{"formula": "amorphous Si3N4 with 4.3 NH2 and 4.3 NH per nm²", "case": "bis(ethylcyclopentadienyl)ruthenium adsorbed on a full inhibitor layer of HCOOH (bound by HCOOH + NH2* → CHO2* + NH3; 4.3 per nm²), less one molecule per cell,, 1.16 nm² cell", "xc": "optB88-vdW//r²SCAN+rVV10", "remark": "not checked against measurements; crowded by its periodic images; one patch of a glass that a learned potential made; the slab has a lower form", "molecular adsorption energy (negative if bound) [eV]": -1.27}
{"formula": "methylated amorphous SiO2 (a model of SiOCH), with 2.8 Si-CH3 and 1.4 OH per nm², carrying the product of Mo(CO)6 → Mo(CO)5* + CO", "case": "H2 adsorbed, 1.45 nm² supercell", "xc": "optB88-vdW//r²SCAN+rVV10", "remark": "not checked against measurements; one patch of a glass that a learned potential made; the slab may have a lower form", "molecular adsorption energy (negative if bound) [eV]": -0.11}
{"formula": "clean tungsten (110) surface", "case": "HfCl4 adsorbed on a full inhibitor layer of methanethiol (bound by MeSH → CH3S* + ½ H2; 8.1 per nm²), less one molecule per cell,, 1.48 nm² supercell", "xc": "rev-vdW-DF2//r²SCAN+rVV10", "remark": "not checked against measurements; the reference layer relaxed to a lower form", "molecular adsorption energy (negative if bound) [eV]": -0.36}
{"formula": "clean molybdenum (110) surface", "case": "tricarbonyl(cycloheptatriene)molybdenum adsorbed on a full inhibitor layer of pyridine (bound by pyridine → C5H4N* + ½ H2; 4.6 per nm²), less one molecule per cell,, 1.54 nm² supercell", "xc": "optB88-vdW//r²SCAN+rVV10", "remark": "not checked against measurements", "molecular adsorption energy (negative if bound) [eV]": -0.92}
{"formula": "amorphous Al2O3 with 7.2 OH per 100 Å² of surface", "case": "imidazole adsorbed, 1.11 nm² supercell", "xc": "optB88-vdW//r²SCAN+rVV10", "remark": "not checked against measurements; one patch of a glass that a learned potential made; the slab has a lower form", "molecular adsorption energy (negative if bound) [eV]": -1.58}
{"formula": "clean ruthenium (0001) surface", "case": "tricarbonyl(2,3-dimethylbutadiene)ruthenium adsorbed on a full inhibitor layer of pyridine (bound by pyridine → pyridine*; 2.5 per nm²), less one molecule per cell,, 1.57 nm² supercell", "xc": "r²SCAN+rVV10", "remark": "not checked against measurements", "molecular adsorption energy (negative if bound) [eV]": -3.84}
{"formula": "pristine (100) surface of TiN", "case": "HfCl4 adsorbed on a full inhibitor layer of butanal (bound by butanal → C4H7O* + ½ H2; 5.6 per nm²), less one molecule per cell,, 1.78 nm² supercell", "xc": "optB88-vdW//r²SCAN+rVV10", "remark": "not checked against measurements; it binds more strongly between the inhibitors", "molecular adsorption energy (negative if bound) [eV]": -0.50}
{"formula": "amorphous HfO2 with 6.7 OH per nm²", "case": "HfCl4 adsorbed on a full inhibitor layer of butylphosphonic acid (bound by BuPO3H2 + OH* → PC4H10O3* + H2O; 3.3 per nm²), less one molecule per cell,, 1.19 nm² cell", "xc": "HSE06-D3(BJ)//r²SCAN+rVV10", "remark": "not checked against measurements; includes a rearrangement of the surface; one patch of a glass that a learned potential made", "molecular adsorption energy (negative if bound) [eV]": -1.96}
{"formula": "clean copper (111) surface", "case": "tetrakis(dimethylamido)hafnium adsorbed on a full inhibitor layer of butanethiol (bound by BuSH → C4H9S* + ½ H2; 6.1 per nm²), 1.48 nm² supercell", "xc": "rev-vdW-DF2//r²SCAN+rVV10", "remark": "not checked against measurements", "molecular adsorption energy (negative if bound) [eV]": -0.45}